| compound | symmetry | system | method | remark | volume [Å³ per atom] |
|---|---|---|---|---|---|
| AuGaTe$_{2}$ | I-42d, tetragonal | - | PET-OMat-S (machine-learned potential) | - | 31.3 |
| palladium(IV) chloride (PdCl$_{4}$) | I4$_{1}$md, tetragonal | - | PET-MAD-S 1.6 (machine-learned potential) | - | 22.7 |
| Ba2CaRuS6 | I4/m | - | SevenNet-l3i5 (machine-learned potential) | - | 24.3 |
| SrCuGe | P6$_{3}$/mmc, hexagonal | - | optB88-vdW | - | 24.2 |
| SrMgTi$_{2}$N$_{4}$ | P4mm, tetragonal | - | r2SCAN | - | 13.5 |
| Ca$_{2}$ZnCdSi$_{2}$ | C2/m, monoclinic | - | r2SCAN+D4 | - | 22.0 |
| Zn$_{2}$Si | P-3m1, trigonal | - | MACE-MPA-0 (machine-learned potential) | doubtful: it relaxed to a cell whose proportions differ from the given one's by over 8% | 15.1 |
| CuSc$_{2}$ZrO | P4/mmm, tetragonal | - | LDA | - | 15.5 |
| BaPbF4 | P4/mmm | - | PBEsol | - | 18.1 |
| LaPt$_{3}$Zn$_{2}$ | P6/mmm, hexagonal | - | BEEF-vdW | - | 18.8 |
| caesium tellurate (Cs$_{2}$TeO$_{4}$) | I4/mmm, tetragonal | - | r2SCAN | - | 18.2 |
| MoFe$_{2}$InN | P4/mmm, tetragonal | - | mBEEF | - | 12.7 |
| Sc$_{2}$Pd$_{2}$LiAu | Amm2, orthorhombic | - | PBEsol | - | 16.8 |
| Cd$_{5}$STe$_{4}$ | I-4m2, tetragonal | - | PET-OMAD-S (machine-learned potential) | - | 32.1 |
| MgHfPt$_{2}$ | Fm-3m, cubic | - | SCAN+rVV10 | - | 16.3 |
| Mg2Sn2SSe3 | Pmm2 | - | HISS | - | 23.6 |
| Te3Se5O18 | R3 | - | r2SCAN+D3(BJ) | - | 12.9 |
| YCuOTe | P4/nmm, tetragonal | 5 GPa | r2SCAN | - | 17.6 |
| RuCuAl | P4/nmm | - | r2SCAN | - | 12.8 |
| TiGe$_{3}$Te$_{8}$ | P2, monoclinic | - | PBEsol | - | 28.3 |
| Mn$_{2}$GeTe$_{4}$ | I-42m, tetragonal | - | LDA | - | 29.3 |
| Ga3P2Sb | P3m1 | - | vdW-DF | - | 25.4 |
| Mg$_{4}$RhAg | P4/mmm, tetragonal | - | PBEsol | - | 17.8 |
| CaPdAlSi$_{2}$ | I-4m2, tetragonal | - | r2SCAN+SOC | - | 17.5 |